Calculations on interstitial He diffusion in palladium silicide (space group #189) (in the slowest direction, along [001]) with RPBE + harmonic transition-state theory on rescaled r²SCAN geometries and vibrations (remark: not checked against measurements) yield a common logarithm of the diffusion constant in m² s⁻¹ at 100 °C of -32.4, a common logarithm of the diffusion constant in m² s⁻¹ at 400 °C of -20.4, a common logarithm of the diffusion constant in m² s⁻¹ at 800 °C of -14.9, a diffusion activation energy Q (from the slope of the Arrhenius plot at 400 °C) of 1.98 eV and a log₁₀ of the diffusivity prefactor in m²/s at 400 °C of -5.6.